HSE06 predicts that the H_i–Y_La pair in A-type lanthanum oxide (charge 0, spin 1/2, about Cs symmetry, nucleus: La with 7 O at 2.36 to 2.76 Å, 4.81 Å from the atom with the most spin, mean of 2 alike) (remark: this charge is never the stable one; the isotropic part lacks core polarization) has a principal ¹³⁹La hyperfine value (smallest in size) of 19.5 MHz, a principal ¹³⁹La hyperfine value (middle in size) of 19.6 MHz and a principal ¹³⁹La hyperfine value (largest in size) of 30.5 MHz. HSE06 gives the Ta_Hf–La_Hf pair in ordered Hf0.5Zr0.5O2 in Pc, no. 7 (polar orthorhombic phase, Hf and Zr in alternate (001) planes, charge +1, spin 1/2, about C1 symmetry, nucleus: La with 8 O at 2.29 to 2.96 Å, part of the defect, 2.32 Å from the atom with the most spin) (remark: a lower, rearranged state exists; the isotropic part lacks core polarization) a principal ¹³⁹La hyperfine value (smallest in size) of 63.8 MHz, a principal ¹³⁹La hyperfine value (middle in size) of 64.6 MHz and a principal ¹³⁹La hyperfine value (largest in size) of 207 MHz.